Computed values

We ran a mean-field microkinetic model on RPBE//rev-vdW-DF2 (worse than guessing on published processes) on ruthenium deposition on the (101̄5) face of ruthenium by thermal ALD with successive exposures to Ru(2,4-dimethylpentadienyl)(EtCp) and O₂ (doses: 10 Pa for 2 s then 100 Pa for 10 s, with 5 s purges, dmpd: 2,4-dimethylpentadienyl) (remark: this model missed its lab check; every site acts as a step edge in the model; the precursor already loosens a ligand as it lands; the model has no sink for the precursor's carbon, so any that stays limits growth; saturation is unsure, as dense layers rebuild the surface; no growth of Ru, with solid RuO2 favoured; that may be false, as this functional puts deposition too far uphill) and found that its net number of Ru atoms deposited per unit area per cycle at 100 °C is 0.00 atoms/nm².

When thermal ALD of RuAl on Al-terminated RuAl(100) from Ru(C6H6)(chd), then AlCl3, then H2 (doses: 10 Pa for 2 s then 100 Pa for 10 s then 100 Pa for 10 s, with 5 s purges, chd: 1,3-cyclohexadiene) is calculated with a mean-field microkinetic model on r²SCAN+rVV10//rev-vdW-DF2 (worse than guessing on published processes) (remark: this model missed its lab check; growth from the precursor alone may be false; the model has no sink for the precursor's carbon, so any that stays limits growth; no growth of RuAl; that may be false, as this functional puts deposition too far uphill), the net number of Ru atoms deposited per unit area per cycle at 400 °C is 0.00 atoms/nm².